Computed values

Bi2Pd3Au4Te6 (P-3m1)
functional: r²SCAN
V/N: 24.7 Å3/atom

GeH (germanium monohydride) (P-3m1)
functional: HSE06
computed minimum direct band gap: 1.75 eV
computed band gap with SOC: 1.64 eV

NaPd₃Hg₅ (Amm2)
functional: r²SCAN
ΔE_f: -0.22 eV atom⁻¹

CuSi₂P₃ (Cmc2₁), (0 1 0) surface
functional: r²SCAN
specific surface energy: 0.80 J/m2

SiP (P-62c)
functional: TASK
computed difference between the minimum direct gap and the fundamental gap with the TASK functional: 0.17 eV

CdZnSi₂As₂P₂ (P1)
functional: DD-r²SCANH with spin-orbit coupling
computed band gap E_g: 1.97 eV

Mg₂ZnF₆ (Pnnm)
functional: r²SCAN
net spin moment: 0.00 μ_B/atom

BeGa₂O₄ (R-3), temperature: 300
functional: r²SCAN
κ_L along the highest-κ direction at 300 K (r2SCAN, BTE): 19.45 W/m-K
isotopically pure average lattice thermal conductivity at 300 K (r2SCAN, BTE): 14.38 W/m-K
Γ_4ph/Γ_total of heat-carrying phonons at 300 K (r2SCAN, BTE): 4.5 %
mean free path above which phonons carry half of the heat at 300 K (Boltzmann transport, r²SCAN): 109.4 nm
a-axis lattice thermal conductivity at 300 K (r2SCAN, phonon BTE): 11.63 W/m-K
b-axis κ_l at T = 300 K obtained by solving the BTE with the r²SCAN functional: 11.63 W/m-K

Y₂Pd₂O₇ (Fd-3m), (1 1 1) surface
functional: r²SCAN
remark: may be polar
specific surface energy: 1.60 J/m2

Na₂VO₃ (Cmc2₁), temperature: 300
functional: Boltzmann equation in r²SCAN+U
mean relative phonon linewidth at 300 K (r2SCAN+U): 3.4 %
off-diagonal share of the phonon thermal conductivity at 300 K in an r2SCAN+U BTE calculation: 14.01 %

Ca3PbS4 (I4/mmm)
functional: r²SCAN+rVV10
G-modulus: 39 GPa
elastic modulus (E): 97 GPa

Na₂N₂O₃ (P-1)
functional: r²SCAN+rVV10
ρ_calc: 2.51 g cm⁻³
formation energy ΔE_cp relative to the most competing phases: 101 meV per atom
E_coh: 3.79 eV atom⁻¹

Sm12Ni27Sb20 (Pmm2)
functional: r²SCAN+rVV10
spin polarization of the current (negative for minority spin): 0.00 %
root-mean-square Fermi speed ⟨v_F²⟩^(1/2): 3.19 10⁵ m/s
minimum directional plasma frequency: 1.72 eV
ρλ product: 23.9 10⁻¹⁶ Ω m²
ρλ along the best axis: 13.4 10⁻¹⁶ Ω m²
resistivity times electron mean free path along the axis where the product is largest: 49.5 10⁻¹⁶ Ω m²

CsZnInAs2 (P42/mmc), (001) surface
functional: r²SCAN+rVV10
remark: may be polar
specific surface energy: 0.77 J/m2

Na₃Li₂Cu₃Ti₄O₁₂ (C2/m)
functional: r²SCAN+U
static k value: 20.9

HgGa2S2 (P-6m2)
functional: r²SCAN+rVV10
ρ_calc: 5.69 g cm⁻³
formation energy ΔE_cp relative to the most competing phases: 38 meV per atom
E_coh: 3.17 eV atom⁻¹

Ni(NO₃)₂ (nickel nitrate) (Pa-3), temperature: 300
functional: Boltzmann equation in the hybrid HSE06
remark: without scattering by spins
average lattice thermal conductivity at 300 K from the Boltzmann transport equation (HSE06): 1.98 W/m-K
smallest principal value of the HSE06 BTE lattice thermal conductivity tensor at 300 K: 1.98 W/m-K
ratio of largest to smallest principal lattice thermal conductivity at 300 K from the phonon Boltzmann equation at the HSE06 level: 1.00

Mg₂HgZnSb₄ (Pc)
functional: HSE06
computed minimum direct band gap: 0.97 eV

KNa₅AlAs₃ (P2₁/c)
functional: r²SCAN
ρ_calc: 2.67 g cm⁻³
formation energy ΔE_cp relative to the most competing phases: 52 meV per atom
E_coh: 2.43 eV atom⁻¹

Ga4Hf5O16 (C2/m)
functional: r²SCAN
V/N: 12.2 Å3/atom

Al2Mo3O8 (P63mc), no spin
functional: r²SCAN
ΔE_f: -2.41 eV atom⁻¹

Cu₅AgBe₄ (P4mm), spin-orbit: if heavy
functional: r²SCAN
ω_ln: 24.6 meV
λ_ep⟨(ħω)²⟩ in r²SCAN, including any correction for spin–orbit coupling: 374 meV²

BaGeF₆ (barium hexafluorogermanate) (R-3m)
functional: r²SCAN+rVV10
net spin moment: 0.00 μ_B/atom

orthorhombic silicon disulfide
functional: r²SCAN+rVV10
ρ_calc: 2.10 g cm⁻³
formation energy ΔE_cp relative to the most competing phases: 7 meV per atom
E_coh: 4.40 eV atom⁻¹
expt.: density 2020 kg/m³ (298 K), cohesive energy 4.21 eV per atom (heats of formation)